{"formula": "MgPb3Se2Te2", "sg": "R-3m, no. 166", "case": "neutral antisite Pb on the Se sublattice, 32-atom cell, from the pure elements", "xc": "SevenNet-0 (machine-learned potential)", "formation energy E_f [eV]": 1.99}
{"formula": "WMoS3Se", "sg": "P3m1", "case": "neutral W-on-Mo antisite, 24-atom cell, from the pure elements", "xc": "MACE-MPA-0 (machine-learned potential)", "remark": "doubtful: it includes the strain energy of another functional's geometry", "formation energy E_f [eV]": 0.17}
{"formula": "Rh2Bi intermetallic", "sg": "Fm-3m, no. 225", "case": "neutral Bi vacancy, 24-atom cell, Rh-rich", "xc": "GGA-PBEsol", "formation energy E_f [eV]": 3.39}
{"formula": "IrMoO5", "sg": "Amm2", "case": "neutral Mo vacancy, under +1.2% of biaxial strain in the (001) plane (on the ordered crystal's own axes), 28-atom cell, from the pure elements", "xc": "GGA-PBE", "remark": "doubtful: it includes the strain energy of another functional's geometry", "formation energy E_f [eV]": 8.05}
{"formula": "yttrium bismuth antimonide Y4Bi3Sb", "sg": "Pm-3m, no. 221", "case": "neutral Sb vacancy, 32-atom cell, from the pure elements", "xc": "PET-OMat-S+D3(BJ) (machine-learned potential)", "formation energy E_f [eV]": 3.54}
{"formula": "ordered Ge1.5Si1.5N4", "sg": "P-6, no. 174", "case": "neutral antisite Si on the N sublattice (next to 2 Ge and 1 Si), 28-atom cell, from the pure elements", "xc": "MACE-MPA-0 (machine-learned potential)", "formation energy E_f [eV]": 5.10}
{"formula": "ordered Zr0.4Ti0.6N", "sg": "C2/m, no. 12", "case": "neutral antisite Zr on the Ti sublattice (site 1 of 2), 30-atom cell, from the pure elements", "xc": "r²SCAN", "formation energy E_f [eV]": 0.13}
{"formula": "PdAu", "sg": "R-3m", "case": "neutral Pd vacancy, 32-atom cell, Au-rich", "xc": "optB88-vdW", "remark": "doubtful: it includes the strain energy of another functional's geometry", "formation energy E_f [eV]": 1.17}
{"formula": "1T-hafnium(IV) sulfide", "sg": "P-3m1, no. 164", "case": "neutral Hf vacancy, under -3% of biaxial strain in the (0001) plane, 27-atom cell, Hf-rich", "xc": "PBE+D3(BJ)", "remark": "doubtful: the cell, or its vacuum, may be too small for this result", "formation energy E_f [eV]": 7.14}
{"formula": "C6Si5Zr", "sg": "R3, no. 146", "case": "neutral Si vacancy (site 3 of 3), 24-atom cell, from the pure elements", "xc": "revPBE", "remark": "doubtful: it includes the strain energy of another functional's geometry", "formation energy E_f [eV]": 7.27}
{"formula": "HfTiCo2Sb2", "sg": "R3m", "case": "neutral Co-on-Hf antisite, 24-atom cell, from the pure elements", "xc": "r²SCAN", "remark": "doubtful: it includes the strain energy of another functional's geometry", "formation energy E_f [eV]": 3.06}
{"formula": "RhIrO4", "sg": "Cmmm", "case": "neutral Ir vacancy, 24-atom cell, from the pure elements", "xc": "GGA-PBE", "formation energy E_f [eV]": 4.10}
{"formula": "hafnium tantalum niobium carbide HfTa2NbC4", "sg": "P2/m, no. 10", "case": "neutral Ta vacancy (site 2 of 2), 32-atom cell, from the pure elements", "xc": "r²SCAN", "remark": "doubtful: it includes the strain energy of another functional's geometry", "formation energy E_f [eV]": 5.15}
{"formula": "costibite CoSbS", "sg": "Pmn21", "case": "neutral S-on-Sb antisite, 24-atom cell, from the pure elements", "xc": "GGA-PBE", "remark": "doubtful: it includes the strain energy of another functional's geometry", "formation energy E_f [eV]": -0.28}
{"formula": "ordered CdI1.5Cl0.5", "sg": "R-3m, no. 166", "case": "neutral Cd vacancy (next to 2 Cl and 4 I), 24-atom cell, from the pure elements", "xc": "PBE+D3(BJ)", "remark": "doubtful", "formation energy E_f [eV]": 3.50}
{"formula": "CMoSiW", "sg": "P3m1, no. 156", "case": "neutral W vacancy, 36-atom cell, from the pure elements", "xc": "PET-OMat-S (machine-learned potential)", "formation energy E_f [eV]": 2.32}
{"formula": "hcp aluminium", "sg": "P63/mmc, no. 194", "case": "neutral Al interstitial, 72-atom cell, from the pure elements", "xc": "CHGNet 0.3.0 (machine-learned potential)", "formation energy E_f [eV]": 0.93}
{"formula": "GeN4Si2", "sg": "P21/m, no. 11", "case": "neutral N vacancy (site 4 of 4), 28-atom cell, from the pure elements", "xc": "PET-OMat-S (machine-learned potential)", "formation energy E_f [eV]": 4.02}
{"formula": "CN2Ti3", "sg": "I4/mmm, no. 139", "case": "neutral N vacancy, 30-atom cell, from the pure elements", "xc": "r²SCAN", "formation energy E_f [eV]": 3.08}
{"formula": "ordered Ta0.5Nb0.5Al3", "sg": "Cmmm, no. 65", "case": "neutral antisite Nb on the Ta sublattice, 32-atom cell, from the pure elements", "xc": "PET-MAD-S 1.6 (machine-learned potential)", "formation energy E_f [eV]": -0.41}
{"formula": "TaNb2N3", "sg": "R32", "case": "neutral Nb vacancy, under -1% of biaxial strain in the (0001) plane, 24-atom cell, from the pure elements", "xc": "SevenNet-l3i5+D3(BJ) (machine-learned potential)", "formation energy E_f [eV]": 3.83}
{"formula": "ordered Si0.5Ge0.5", "sg": "Imm2, no. 44", "case": "neutral Si vacancy (site 4 of 5), 30-atom cell, Ge-rich", "xc": "GGA-PBE", "remark": "doubtful: it includes the strain energy of another functional's geometry", "formation energy E_f [eV]": 2.76}
{"formula": "L10 PdPt", "sg": "P4/mmm", "case": "neutral Pt-on-Pd antisite, 32-atom cell, Pt-rich", "xc": "r²SCAN", "formation energy E_f [eV]": -0.04}
{"formula": "Cd5S3Se3Zn", "sg": "P3m1, no. 156", "case": "neutral Li in an interstitial position, 48-atom cell, from the pure elements", "xc": "GGA-PBEsol", "formation energy E_f [eV]": -0.37}
{"formula": "lithium aluminide", "sg": "R-3m, no. 166", "case": "neutral antisite Li on the Al sublattice, under +2% of biaxial strain in the (111) plane, 32-atom cell, Li-rich", "xc": "GGA-PBE", "remark": "doubtful: it includes the strain energy of another functional's geometry", "formation energy E_f [eV]": -0.48}
{"formula": "MgZn3O4", "sg": "Pm", "case": "neutral Zn vacancy (site 2 of 3), 32-atom cell, from the pure elements", "xc": "MACE-MPA-0 (machine-learned potential)", "formation energy E_f [eV]": 4.31}
{"formula": "MgO", "sg": "P42/mnm", "case": "neutral Mg vacancy, 32-atom cell, Mg-rich", "xc": "LDA", "formation energy E_f [eV]": 9.55}
{"formula": "SiSn", "sg": "Imm2", "case": "neutral Si vacancy (site 1 of 3), 30-atom cell, Si-rich", "xc": "GGA-PBE", "remark": "doubtful: it includes the strain energy of another functional's geometry", "formation energy E_f [eV]": 1.42}
{"formula": "CaSO4", "sg": "F-43m", "case": "neutral S vacancy, 24-atom cell, from the pure elements", "xc": "PW91", "remark": "doubtful: it includes the strain energy of another functional's geometry", "formation energy E_f [eV]": 14.10}
{"formula": "cobalt nickel boride CoNiB2", "sg": "Amm2, no. 38", "case": "neutral C in an interstitial position, 24-atom cell, from the pure elements", "xc": "MACE-MPA-0 (machine-learned potential)", "formation energy E_f [eV]": 3.42}
{"formula": "anticotunnite sodium monosulfide", "case": "neutral Na vacancy (3-fold site), 24-atom cell, S-rich", "xc": "PBE+D3", "remark": "doubtful: it includes the strain energy of another functional's geometry", "formation energy E_f [eV]": 1.11}
{"formula": "Ti6GaPb intermetallic", "sg": "P-6m2, no. 187", "case": "neutral antisite Ga on the Ti sublattice (site 1 of 2), 24-atom cell, from the pure elements", "xc": "r²SCAN", "remark": "doubtful: it includes the strain energy of another functional's geometry", "formation energy E_f [eV]": -0.14}